Calculated properties

G0W0@r2SCAN run on trigonal Ca1 Mg2 N2 (space group P-3m1), start: r²SCAN, carriers: holes finished: minimum directional hole effective mass (G₀W₀) = 0.55 m0, G₀W₀ quasiparticle hole mass in the direction of largest mass = 2.47 m0, assured G0W0 hole DOS effective mass = 1.81 m0, hole complexity factor (G0W0) = 2.0, assured Fermi surface complexity factor for holes from G0W0 = 2.0